* monoclinic HfO2 (space group P2_1/c), F in an interstitial position complexed with F at the O position, charge -1, spin 1/2, on the O site with 3 Hf at a mean 2.08 Å, about C1 symmetry, nucleus: F with 3 Hf at 2.19 to 2.65 Å, 1 F at 2.23 Å and 3 O at 2.35 to 2.47 Å, part of the defect, 2.65 Å from the atom with the most spin: PBEsol on HSE06 geometries (remark: in a test radical the isotropic part was over 25% off the all-electron value) isotropic ¹⁹F hyperfine coupling constant 28.9 MHz, anisotropic hf coupling A_aniso of ¹⁹F (A∥ = A_iso + 2A_aniso) 2.42 MHz
* monoclinic (P21/c) HfO2 with Gd on 12.5% of the cation sites and Nb on 12.5% of the cation sites, stress-free, one quasi-random Hf24Gd4Nb4O64 cell: r2SCAN+rVV10 (remark: not checked against measurements; 4f levels left out) computed band gap (counting any defect levels) 3.3 eV
* gas-phase dissociation In(C5Me5) → In + C5Me5: r2SCAN-D4//ωB97X-D3(BJ) (remark: not checked against measurements) bond dissociation energy at 0 K 2.73 eV
* Al1 Ru1 (space group Pm-3m), surface step with line direction [1-10] on the (110) plane, single-height unreconstructed steps separated by 14.9 Å terraces on (5 5 -1), edge termination ranked second in stability by PBEsol at the centre of the chemical potential window, lowest coordination number 7 on Ru, 0.5 Al atoms missing per period with respect to bulk and terraces, evaluated at the Ru site having 7 neighbours out to 3.09 Å: PBEsol outward displacement from the bulk position normal to the vicinal surface -0.33 Å, mean signed deviation of bond lengths from their bulk values -5.5 %, centre of the occupied d band (εd − EF) -2.03 eV
* intermediate of the gas-phase reaction Si(CH3)3(N(CH3)2) + Si(NH2)4 → Si(CH3)3(NH2) + Si(NH2)3(N(CH3)2), singlet, with both the old and the new bonds; second reactant: a molecular model of an amino group; surface modeled: silicon nitride: ωB97X-D3(BJ) internuclear distance R(Si–N) for the longer bond formed on going from reactants to products 2.11 Å, silicon–nitrogen Mayer bond order for the longer bond formed during the reaction 0.57
* addition MoO2Br2(g) + SiH4(g) → MoO(SiH3)(OH)Br2(g): r2SCAN-D4//ωB97X-D3(BJ) (remark: not checked against measurements) enthalpy of reaction at 298 K 52.9 kJ mol⁻¹
* gaseous TaMe2⁻, triplet, anion of: dimethyltantalum: ωB97M-V//ωB97X-D3(BJ) (remark: a ground state's spin is unsure) E_elec(S = 2) − E_elec(S = 1) 0.52 eV
* isolated neutral Be–Sn diatomic system, sign convention: + for a positive Sn end, state: lowest found: scalar-relativistic r2SCAN dipole moment at R = 0.4 Å -0.11 D, dipole moment at R = 0.45 Å -0.28 D, dipole moment at R = 0.5 Å -0.67 D, dipole moment at R = 0.6 Å -0.96 D, dipole moment at R = 0.7 Å 0.47 D, dipole moment at R = 0.8 Å 0.31 D
* an O vacancy near the interface of Si4O5N2 on Si(001), 4.7 Å into the amorphous Si4O5N2 from interface 1, total charge 0, reaction: among the atoms of Si-Si + H2, a step that breaks H-H and forms Si-H and Si-H: RPBE (remark: one path at one site in one model; may include a change elsewhere in the stack; not checked against measurements) relative energy of the initial state (zero: separated neutral site and H2 gas molecule) 0.41 eV, ΔEFS vs. neutral site + H2(g) -1.79 eV
* gaseous ZrCl2(OtBu), name: (tert-butoxo)dichlorozirconium: ωB97M-V//ωB97X-D3(BJ) (remark: not checked against measurements) ionisation energy (vertical) 7.20 eV, ionization energy (adiabatic) 6.96 eV, vertical EA 0.84 eV, AEA 0.95 eV, E(neutral) − E(anion) at the anion's equilibrium geometry 0.99 eV
* gallium zinc oxide (amorphous, 1 Ga per 2 Zn), Ga atom (neighbours O at 1.85, 1.85, 1.85 and 1.87 Å; nearest metal Ga at 2.73 Å; 4.3 Å from the defect) at an O vacancy (charge +1; the missing O was bonded to 1 Ga and 3 Zn; nearest metals Ga at 2.0 Å, Zn at 2.2 Å, Zn at 2.3 Å, Zn at 2.7 Å and Zn at 3.3 Å): HSE06 on r2SCAN geometries (remark: a learned potential made the glass; this form is never the stable one in HSE06) s-orbital spin population in the atom's PAW sphere 0.003 electrons, p spin population ρp inside the atom's PAW sphere -0.001 electrons, d-projected spin population within the atomic PAW sphere 0.002 electrons
* monoclinic Hf0.5Zr0.5O2 (P21/c) alloyed with Ge at 6.25% of the metal sites, epitaxially strained to the (001) plane of the polar phase at +2% biaxial strain, in its own lowest-energy orientation, single Hf15Zr15Ge2O64 SQS: r2SCAN+rVV10 (remark: not checked against measurements) mean static dielectric constant at fixed strain 18.9, clamped out-of-plane static permittivity, with the long and twofold axes both in the film plane 21.3, ⟨ε∞⟩ 4.69, ε_min^S (static, smallest principal value) 16.1, intermediate principal value of the clamped static dielectric tensor 19.3, greatest principal value of the static relative permittivity tensor at zero strain change 21.3
* aqueous-phase silicon–nitrogen bond cleavage by H3PO4 in hydrogen-rich nitride or polysilazane modeled as the SiH2(NH2)–NHSiH3 cluster, 3 additional explicit water molecules, 1 M etchant, associative pathway, not the lowest path found: PBE0-D3(BJ)/SMD//B3LYP-D4 (remark: this method missed its lab check; ωB97M-V's Si-N barriers are far below those from measured etch rates) largest free energy barrier at 25 °C measured from the reactants or any preceding minimum 32.4 kJ mol⁻¹
* interstitial H in amorphous In-Ga-Zn oxide (In:Ga:Zn = 4:2:3), mean over samples, Fermi level at the conduction band minimum, against ½H2: r²SCAN (remark: a learned potential made the glass; the activation energy is too high, to judge by measurements) ΔEf(min) + ΔEm(long-range) for charge state +1 -0.02 eV
* single Ni atom on a free-standing 1H-MoS2 sheet one layer thick, with one S vacancy on its upper face, stretched 4% biaxially: r2SCAN+rVV10 (remark: this method missed its lab check) binding energy at the most stable site, relative to the free atom (positive = bound) 4.43 eV, ETS − E_free atom for penetration through the sheet -2.30 eV, ΔE at the most stable site vs. bulk Ni 0.42 eV, energy relative to bulk Ni at the transition state for passing through 2.55 eV, energy at the most stable site relative to an adatom on the pristine sheet -1.00 eV, energy difference between the penetration transition state and an adatom on the pristine sheet, positive if the transition state is higher 1.14 eV
* amorphous Ta2O5 with 4.7 OH per nm², bis(ethylcyclopentadienyl)ruthenium adsorbed on a full inhibitor layer of (dimethylamino)trimethylsilane (bound by SiMe3(NMe2) + H* → SiC3H9* + C2H7N; 3.9 per nm²), less one molecule per cell,, 1.27 nm² cell, gas at 10 Pa: transition-state theory on HSE06-D3(BJ)//r2SCAN+rVV10 (remark: not checked against measurements; crowded by its periodic images; one patch of a glass that a learned potential made; the slab has a lower form; with estimated vibrations) log10 of the equilibrium fractional coverage of the molecular (non-dissociated) precursor state at 250 °C, ignoring its reactions -7.5
* substitutional vanadium at the Zr site in free-standing monolayer 1T-ZrS2: r2SCAN+rVV10 (remark: such values missed their lab check) acceptor level (0/−1) above Ev 0.75 eV, acceptor level (0/−1) below Ec 0.78 eV, charge-state transition energy E(0/-1) on the absolute vacuum scale -6.05 eV, double acceptor level (−1/−2) above Ev 1.75 eV, double acceptor level (−1/−2) below Ec -0.21 eV, charge-state transition energy E(-1/-2) on the absolute vacuum scale -5.05 eV
* surface reaction SiH2F* → SiH2* + F* on the Si-terminated IrSi(011) surface (axes b < a < c): rev-vdW-DF2 (remark: not checked against measurements) surface reaction energy ΔE, each adsorbate in its own cell -0.31 eV
* Mo1 Zn6 (space group Fm-3m): rev-vdW-DF2 (remark: not checked against measurements) ΔGf(200 °C), harmonic approximation -0.004 eV/atom, ΔGf(300 °C), harmonic approximation 0.000 eV/atom, ΔGf(400 °C), harmonic approximation 0.005 eV/atom
* Σ51 (551)[1-10] symmetric tilt grain boundary in CsCl-type IrAl: r²SCAN nearest-neighbor Al-Al distance 2.51 Å, d_min(Al-Ir) 2.38 Å, nearest-neighbor Ir-Ir distance 2.74 Å
* AB-type thermal ALD of PtSi (A = Pt(PF3)4, B = SiH3Cl) on Si-terminated PtSi(011) (cell axes b < a < c), doses: 10 Pa for 2 s then 100 Pa for 10 s, with 5 s purges: a mean-field microkinetic model on optB88-vdW//rev-vdW-DF2 (worse than guessing on published processes) (remark: this model missed its lab check; growth from the precursor alone may be false; some by-products' volatility is assumed; saturation is unsure, as dense layers rebuild the surface; no growth of PtSi; that may be false, as this functional puts deposition too far uphill) net Pt loading per cycle at T = 100 °C 0.00 atoms/nm², net Si loading per cycle at T = 100 °C 0.00 atoms/nm²
* short-circuited Pt/PbTiO3/Pt heterostructure (tetragonal P4mm film, all layers (001)-oriented), 17 cation planes thick, ending in PbO, fcc Pt strained to fit the film, abrupt single-domain model, with Sr in place of all the outermost cations at its top interface, polarized away from the top interface, planes counted from the interface that the polarization points away from: r2SCAN+rVV10 (remark: not checked against measurements) g(EF) for cation layer 13 6.4e-05 per eV per cation, g(EF) for cation layer 14 0.0013 per eV per cation, g(EF) for cation layer 15 0.0033 per eV per cation, g(EF) for cation layer 16 0.021 per eV per cation, g(EF) for cation layer 17 0.11 per eV per cation
* [1-10] Σ3 asymmetric tilt GB of face-centered cubic Ir, boundary plane (33-1)/(1 1 13): r2SCAN + Landauer transport (remark: this method missed its lab check; may not be converged) AR 0.401 fΩ m², mean probability of electron backscattering into the (33-1) grain for incidence from that grain 44.0 %, mean probability of electron backscattering into the (1 1 13) grain for incidence from that grain 45.1 %, Landauer conductance per unit area 1.110 ×10¹⁵ S/m²
* a-InGaZnO4 obtained at a quenching rate of 3 K ps⁻¹, Zn atom (bonded to 4 O; 3.79 Å from the defect) at an O vacancy (charge +2; the missing O was bonded to 1 In and 2 Ga; nearest metals Ga at 2.2 Å, In at 2.5 Å, Ga at 2.7 Å, Ga at 3.2 Å and In at 3.7 Å): r²SCAN (remark: such values missed their lab check; a learned potential made the glass; includes a lasting rearrangement of the glass) ⁶⁷Zn C_Q 9.2 MHz, quadrupolar asymmetry parameter ηQ 0.51
* gas-phase dissociation CuCp(NMe3)⁻ (in loosely held pieces) → Cu(NMe3) + Cp⁻: ωB97M-V//ωB97X-D3(BJ) (remark: not checked against measurements; the ion is at best metastable; a dipole-bound anion wouldn't show in this basis) dissociation energy at 0 K 0.93 eV
* amorphous indium gallium zinc oxide with an atomic ratio of In:Ga:Zn = 1:2:1, mean spectrum of 8 random O atoms, melt-quench model no. 2, without defects, 1 eV smearing, energy calibration from the experimental ZnO peak position: r2SCAN with half a core hole (remark: not checked against measurements; a learned potential made the glass) maximum cross-section σ_max of the 1st of 2 O K-edge absorption peaks 0.91 Mb, maximum cross-section σ_max of O K-edge absorption peak 2 of 2 1.01 Mb
* Cu (space group Fm-3m), complex of two titanium atoms replacing two copper atoms, supercell of 108 sites, pair distance 3.56 Å, ideal sites 3.57 Å apart, 4 shared host neighbours: r²SCAN local magnetic moment on Ti 0.00 μB
* nitrogen substituting for oxygen in amorphous indium gallium zinc oxide (In:Ga:Zn = 1:1:2), at an O site with original Zn–O bonds of 1.97 and 2.07 Å and In–O bonds of 2.13 and 2.29 Å: r²SCAN (remark: a learned potential made the glass; not checked against measurements, and a related check on crystals missed; one site in one model) transition level (+1/−1) above Ev 0.39 eV
* Al_Ga + H near the interface of amorphous Al2O3 on amorphous InGaZnO4, a-InGaZnO4 side of interface 1, d = 6.3 Å: r²SCAN (remark: one site in one model; includes a wider rearrangement of the stack; not checked against measurements) passivation reaction energy at the midgap Fermi level of amorphous InGaZnO4, chemical potential set by H2 molecules (negative if exothermic) -1.76 eV
* AlH2F/Rh(111): rev-vdW-DF2 (remark: a bond is so stretched that an adsorbate may be little more than its pieces) vibrational zero-point energy change accompanying adsorption 0.03 eV, Bader charge on the adsorbate (net) 0.90 e, adsorption-induced work function change at a coverage of one adsorbate per 1.01 nm² 0.39 eV, highest adsorbate normal-mode frequency (harmonic approximation) 1854 cm-1
* O vacancy in the near-interface region of amorphous Al2O3 on (001)-oriented bixbyite In2O3, 1.1 Å into the amorphous Al2O3 from interface 2, total charge 0, reaction: the O vacancy + H2 → 2 H on its cations: HISS (remark: one path at one site in one model; an end point may not be fully relaxed; may include a change elsewhere in the stack; not checked against measurements) total-energy change from initial to final state -1.66 eV
* clean Ru(0001), O atom (bonded to 3 Ru of the surface) of the adsorbed product of the step RuO4 → RuO3* + O*, 0.99 nm⁻² coverage: PBEsol ΔSCF on r2SCAN+rVV10 geometries (remark: its lab check passed, but had no case like this; the product may have lower forms) binding energy of the O 1s photoemission line (zero at the Fermi level, calibrated using one measured line) 530.60 eV